First-principles data

| Crystal | Case | Theory | Remark | Free surface segregation energy E_seg (bulk Cu interstitial reference, most stable site on either fracture surface, exothermic negative) [eV] |
|---|---|---|---|---|
| C impurity at the fcc Cu Σ9[1-10](111)/(-1-15) asymmetric tilt grain boundary | 1 solute atom per 1.00 nm² | r²SCAN | not checked against measurements | -1.04 |